Calculated properties

Q: What does DFT-HSE06 give for cubic Ti2NbPt in Fm-3m, #225?
A: The lowest zone-center optical phonon frequency (negative if imaginary) is 166.8 cm^-1.

Q: What does DFT-PBEsol give for Na2LiInBr2Cl4 in P1 (+1.6% uniaxial strain along [100])?
A: The lowest zone-center optical phonon frequency (negative if imaginary) is 51.07 cm^-1, the average ε∞ is 2.891 and the direction-averaged n(0) is 1.700.

Task: estimate the DFT-PBEsol result for hexagonal MnGa2Al6 in P-62m, #189.
Answer: lowest zone-center optical phonon frequency (negative if imaginary) 87.40 cm^-1

Task: estimate the DFT-HSE06 result for Sc2C in P-3m1 (-1% biaxial strain in the (0001) plane).
Answer: lowest zone-center optical phonon frequency (negative if imaginary) 206.1 cm^-1

Q: What does DFT-r2SCAN give for rhombohedral Mo2Cr3Fe in R-3m, #166 (P = 4 GPa)?
A: The lowest zone-center optical phonon frequency (negative if imaginary) is 129.3 cm^-1.

Task: estimate the PET-OMAD-S (machine-learned potential) result for η-AuSn4 in Ccce, #68 (uniaxial [100] strain of +1.6%, laterally clamped).
Answer: lowest zone-center optical phonon frequency (negative if imaginary) 34.20 cm^-1

Q: What does DFT-PBEsol give for tetragonal CaGa3Al in I4mm, #107 (P = 4 GPa)?
A: The lowest zone-center optical phonon frequency (negative if imaginary) is -32.33 cm^-1.

Q: What does PET-OMat-S (machine-learned potential) give for tetragonal V2Ni3 in I4/mmm, #139 (lattice fixed to that of V2Pd3)?
A: The lowest zone-center optical phonon frequency (negative if imaginary) is 67.16 cm^-1.